DFT results

Task: estimate the DFT-PBEsol result for Ba3Cu6SiGe2 [C2/m, #12] (+0.75% biaxial strain parallel to (001)) (remark: doubtful).
Answer: strain energy per atom 1.408 meV per atom

Task: estimate the PBEsol+DMFT result for MoReSe4 [P-6m2, #187].
Answer: largest long-lived d-shell local moment in the paramagnetic state 0.000 Bohr magnetons, maximum short-time (τ = 0) d-shell moment 1.761 Bohr magnetons and quasi-particle mass in units of the bare band mass 1.008

Task: estimate the GLLB-SC result for Al2TiO5 [Pnnm, #58] (+3% biaxial strain in (010), no Poisson relaxation).
Answer: calculated E_g (direct) 6.285 eV

Q: What does SevenNet-l3i5 (machine-learned potential) give for TlICl6 [R-3m, #166]?
A: The heat of formation is -0.39 eV per atom.

Q: What does DFT (r2SCAN) give for ZrTi2PdSi4 [Pm, #6] (+0.8% biaxial strain parallel to (010))?
A: The unit cell dimension a is 5.212 angstrom, the lattice constant b is 3.674 angstrom, the c-axis length is 6.587 angstrom, the calculated density is 5.360 g cm⁻³, the nearest-neighbor distance averaged over all atoms is 2.534 angstrom and the shortest Ti–X distance (X in the first shell) is 2.569 angstrom.

Task: estimate the DFT-PBEsol result for TiHf2TaSi4 [Pmmm, #47] (+1.5% strain along [100], no Poisson relaxation).
Answer: DOS near E_F (about ±0.2 eV) 0.526 states/eV per atom, strain energy per atom 2.652 meV per atom and longitudinal stress in uniaxial tension (+) or compression (−) 3.664 GPa

Q: What does rev-vdW-DF2 give for NbV2S2Se4 [P3m1, #156] (antiferromagnetic order between adjacent (11-20) planes) (remark: doubtful: the cells may differ in a second way, such as a distortion that only some of them made, so their differences needn't come from the stated change)?
A: The mean atomic volume is 19.6 Å³/atom.

Task: estimate the hybrid DFT (HSE06) result for ZrPd5Ga [P4/mmm, #123].
Answer: compression modulus 163 GPa